Computed values

We ran r2SCAN+rVV10 on the reaction Si-O + NH3 → Si-NH2 + H-O of one molecule with one Si-O bond in borosilicate glass with four B to 15 Si (modelled as Si30B8O72) (at one 1.63 Å bond picked for a low transition state and for a low product, with the attacked Si bonded to 4 O, and the leaving O to 1 B and 1 Si at an angle of 137° to the bond, with the molecule beside it, before it reacts) (remark: the glass is a bond-switching model) and found that its distance from the attacked Si to the leaving O is 1.74 Å, its distance from the attacked Si to the molecule's N is 1.92 Å, its distance from the molecule's N to the transferred H is 1.02 Å and its distance from the leaving O to the transferred H is 2.31 Å.